First-principles data

DFT (PBEsol) gives Cd on the In site in orthorhombic InZnCa (#62) (substituted fraction x = 1/8) a substitution energy E_sub of 0.29 eV. PET-OMAD-S (machine-learned potential) gives tetragonal Ag5Pd4 (#139) a G_Hill of 45.64 GPa, an isotropic Young's modulus in the Voigt–Reuss–Hill (VRH) scheme of 123.9 GPa, a c11 of 219.1 GPa, a c12 of 86.27 GPa, a c13 of 129.8 GPa and a c33 of 175.7 GPa.